We ran r2SCAN on r2SCAN+rVV10 geometries on a surface Ir atom (bonded to H and 9 Ir; 1.2 Å below the adsorbate-free surface's top heavy atom; one of 2 alike) beside intact adsorbed HfCp(NMe2)3 on Ir(111) surface with a 1/4 ML (2×2) oxygen overlayer in fcc hollow sites (adsorbed at a surface density of 0.98 × 10¹⁴ per cm²) and found that its Bader atomic charge q(Ir) in the electronic ground state is -0.04 e and its Bader charge on Ir in the core-hole state, including the charge of the hole is -0.21 e.